Simulation summary

- tetragonal LaRuIn$_5$ (space group P4/mmm): r²SCAN interband ε$_2$ at 3 eV 13, interband ε$_2$ at 5 eV 7.5
- Ag2Au5Zn (space group I4/mmm): r²SCAN interband ε$_2$ at 3 eV 7.4, interband ε$_2$ at 5 eV 4.3